Simulation summary

| Crystal | Space group | System | Functional | Remark | Result |
|---|---|---|---|---|---|
| Mn3SeTe2 | P-3m1 | neutral tellurium antisite on the manganese site (TeMn) (next to 6 Te), supercell size: 24 atoms | PBEsol | - | DOS within ~0.4 eV of EF 0.761 states/eV per atom; electron spin polarization in an energy window around EF -35.82 %; total spin moment ms of the cell 44.5 Bohr magnetons; largest on-site spin moment 3.818 Bohr magnetons |
| Zr2Sn2S4TeSe3 | - | sheet | PBE | - | DOS within ~0.4 eV of EF 0.212 states/eV per atom |
| Ni2CuAl3 | P4mm | neutral copper antisite on the aluminum site (CuAl) (next to 8 Al, 1 Cu and 5 Ni), supercell size: 24 atoms | r2SCAN | - | DOS within ~0.4 eV of EF 0.343 states/eV per atom |
| orthorhombic NiGe | Pnma | (010) surface, 3.4 Å film | PBEsol | - | DOS within ~0.4 eV of EF 0.693 states/eV per atom |
| TiNbB2 | Amm2 | neutral vacancy on the boron sublattice (VB) (site 2 of 2), supercell size: 28 atoms | r2SCAN | doubtful: the average over energy may be far from the value at the Fermi level itself, and can even change the other way | DOS within ~0.4 eV of EF 0.421 states/eV per atom |
| TiMo3S4Se4 | Pmm2 | neutral vacancy on the selenium sublattice (VSe) (next to 1 Mo and 2 Ti), supercell size: 24 atoms | r2SCAN+rVV10 | - | DOS within ~0.4 eV of EF 0.174 states/eV per atom |
| Pt3NiSi4 | Cm | - | r2SCAN | - | DOS within ~0.4 eV of EF 0.228 states/eV per atom |
| Zr2NbMoN4 | Pmm2 | neutral hydrogen interstitial (H(i)), supercell size: 32 atoms | r2SCAN | - | DOS within ~0.4 eV of EF 0.321 states/eV per atom |
| 3R-CaSi2 | R-3m | Sb substituting for Si, under -1.2% of biaxial strain in the (0001) plane, 12.5% Sb | PBE+D3 | - | DOS within ~0.4 eV of EF 0.323 states/eV per atom |
| Mo2CuAl5 | P4/mmm | mercury dopant on an aluminum site (HgAl) (next to 6 Al, 2 Cu and 4 Mo), doped with 20% mercury | PW91+SOC | doubtful | DOS within ~0.4 eV of EF 0.426 states/eV per atom |
| ordered RuCl1.5Br1.5 | Amm2 | lead dopant on a ruthenium site (PbRu), 1/8 substitution | PBE | doubtful | DOS within ~0.4 eV of EF 0.720 states/eV per atom |
| TiCu | P4/nmm | neutral vacancy on the copper sublattice (VCu), (001)-oriented, in-plane biaxial strain of -1.5%, supercell size 32 atoms | revPBE | - | DOS within ~0.4 eV of EF 0.584 states/eV per atom |
| TiSeTe | P-3m1 | neutral selenium antisite on the tellurium site (SeTe), 24-atom supercell, +1% in-plane biaxial strain, (0001)-oriented in the ordered crystal's frame | PBE+D3(BJ) | - | DOS within ~0.4 eV of EF 0.620 states/eV per atom |
| RuIrO4 | Cmmm | N substituting for O (next to 2 Ir and 1 Ru), under -1.5% of biaxial strain in the (100) plane ({110} on the underlying tetragonal axes), 1 in 16 | PBEsol | - | DOS within ~0.4 eV of EF 0.479 states/eV per atom |
| MoHf2C3 | P63mc | - | PBEsol | doubtful: the average over energy may be far from the value at the Fermi level itself, and can even change the other way | DOS within ~0.4 eV of EF 0.657 states/eV per atom |
| fluorite-type CoSi2 | - | - | PBEsol | - | DOS within ~0.4 eV of EF 0.351 states/eV per atom |